Simulation summary

1. amorphous indium gallium zinc oxide with an atomic ratio of In:Ga:Zn = 3:2:1, O atom (bonded to 1 In and 3 Ga; to 3 Ga without the defect; 3.57 Å from the defect) at an O vacancy (charge 0; the missing O was bonded to 1 In, 1 Ga and 1 Zn; nearest metals Zn at 2.1 Å, In at 2.3 Å, Ga at 2.5 Å, Ga at 2.6 Å and Zn at 3.2 Å): DFT (r2SCAN) (remark: not checked against measurements; a learned potential made the glass; with the core hole its sign may differ) initial-state chemical shift of the O 1s binding energy from its mean in the defect-free film 0.39 eV, change in the atom's initial-state O 1s binding energy on introducing the defect 0.12 eV